Simulation summary

PBEsol, from the optical spectrum run on SrCa8P [P-3m1, no. 164], wavelength: 532, thickness: 10 finished: plasma energy of the free electrons = 2.40 eV
r2SCAN+rVV10, from the optical spectrum run on Li2Sb [Cmcm, no. 63] finished: plasma energy of the free electrons = 5.03 eV
r2SCAN, from the optical spectrum run on BaRh2P2 [I4/mmm, no. 139] finished: plasma energy of the free electrons = 4.21 eV
r2SCAN+rVV10, from the optical spectrum run on Ba2Hg2Zn [Immm] finished: plasma energy of the free electrons = 3.65 eV
r2SCAN, from the optical spectrum run on Li21Nb3Rh2Te4 [P4/nmm, no. 129], wavelength: 633, thickness: 10 finished: plasma energy of the free electrons = 2.65 eV
r2SCAN+rVV10, from the optical spectrum run on Ag6ClF2 [P-3m1, no. 164] finished: plasma energy of the free electrons = 4.49 eV
r2SCAN, from the optical spectrum run on LiCuSb [P63mc] finished: plasma energy of the free electrons = 5.89 eV
r2SCAN, from the optical spectrum run on MgAuGa [F-43m] finished: plasma energy of the free electrons = 7.72 eV
r2SCAN+rVV10, from the optical spectrum run on RbAgClF2 [I4/mcm, no. 140] finished: plasma energy of the free electrons = 2.41 eV
r2SCAN+rVV10, from the optical spectrum run on RbHf2Se6 [Immm, no. 71] finished: plasma energy of the free electrons = 4.41 eV
PBEsol, from the optical spectrum run on Cd12Si23C23 [P3m1, no. 156], wavelength: 450, thickness: 10 finished: plasma energy of the free electrons = 3.10 eV
r2SCAN, from the optical spectrum run on Sc2TiN3 [P-3m1] finished: plasma energy of the free electrons = 4.39 eV
r2SCAN+rVV10, from the optical spectrum run on LuSbTe [P4/nmm, no. 129] finished: plasma energy of the free electrons = 4.45 eV
r2SCAN, from the optical spectrum run on Li3NbPd2 [P4/mmm, no. 123] finished: plasma energy of the free electrons = 5.20 eV
r2SCAN, from the optical spectrum run on K9Ca3Rh4Si4 [P4/mmm, no. 123] finished: plasma energy of the free electrons = 3.07 eV
r2SCAN, from the optical spectrum run on Li3BaCu2Si2 [R-3m, no. 166], wavelength: 633, thickness: 10 finished: plasma energy of the free electrons = 4.11 eV